DFT results

## Sb4 cluster on H-terminated Si(111) (one H per top Si atom), lowest-energy structure found, unreacted with the surface
PBEsol results
remark: the same calculation in r2SCAN+rVV10 missed its lab check; a cluster changed between flat and heaped in this method; the flat form isn't level
per-atom atomisation energy of the adsorbed cluster into gas-phase atoms, leaving the clean slab: 2.66 eV